DFT results

orthorhombic Na₂PdSe₂ in #36 | HSE06+D3 | calculated least direct gap: 2.21 eV | density: 4.96 g/cm³ | energy above competing phases: -43 meV/atom
orthorhombic Hf₂ZrN₄ in #62 | hybrid DFT (HSE06) | calculated least direct gap: 2.00 eV | calculated band gap with spin-orbit coupling: 1.99 eV
RuC4O4 in Ibam | r2SCAN+rVV10 | calculated least direct gap: 2.49 eV
xenotime-type dysprosium arsenate | hybrid DFT (HSE06) (remark: 4f levels left out) | calculated least direct gap: 6.08 eV | calculated band gap with spin-orbit coupling: 6.07 eV